{"compound": "Nb2S2IBr", "space_group": "Imm2", "method": "r2SCAN+rVV10", "electron density-of-states effective mass [m0]": 2.0, "effective density of states in the conduction band at 300 K [cm⁻³]": 7.2e+19, "energy of the next conduction band above the lowest one [eV]": 0.37, "effective mass of holes [m0]": 4.3, "mh* (DOS) [m0]": 4.2, "NV (300 K) [cm⁻³]": 2.2e+20}
{"compound": "Cu5Pd4As", "space_group": "No. 12", "method": "DFT-r2SCAN", "mean atomic volume [Å^3/atom]": 13.3}
{"compound": "Cr4CuGeS8", "space_group": "No. 216", "method": "DFT-r2SCAN", "elastic constant C11 [GPa]": 130, "elastic constant C12 [GPa]": 62.3, "elastic constant C44 [GPa]": 37.6}
{"compound": "Ca2K2CsCl7", "space_group": "No. 139", "method": "r2SCAN+rVV10", "magnitude of the K quadrupole coupling constant [MHz]": 2.08, "max. NQR freq. (K) [MHz]": 1.04, "EFG Vzz (Ca) [×10²¹ V/m²]": -0.52, "calcium electric field gradient (EFG) asymmetry parameter": 0.00, "magnitude of the Ca quadrupole coupling constant [MHz]": 0.509, "max. NQR freq. (Ca) [MHz]": 0.109}